With DD-PBE0 on HSE06 geometries, we obtain for the Sc-Mn pair (Sc_Ga–Mn_Ga) in wurtzite gallium(III) nitride in P6₃mc, hexagonal (charge +2, spin 1, about Cs symmetry, nucleus: Mn with 4 N at 1.78 to 1.81 Å, part of the defect and with the most spin) (remark: transition-metal guests' couplings missed their lab check; the orbital term is left out, and may be large) an isotropic hyperfine constant a of ⁵⁵Mn of -78.6 MHz and a ⁵⁵Mn dipolar HFC constant (A∥ − A_iso)/2 of -6.33 MHz.